## beta-iron tetraphosphide (C2/c), (001) surface, 8.2 Å film
PET-OMat-S (machine-learned potential) results
surface energy: 0.84 J/m^2

## SnHfO4 (P2_1/m), (001) surface, 13.6 Å film
PET-OMat-S+D3(BJ) (machine-learned potential) results
surface energy: 1.46 J/m^2

## orthorhombic nickel monogermanide, (010) surface, 5.1 Å film
PET-OMat-S (machine-learned potential) results
surface energy: 1.33 J/m^2

## MnNiAl2 (P4/mmm), (110) surface, 7.9 Å film
SevenNet-l3i5 (machine-learned potential) results
surface energy: 1.67 J/m^2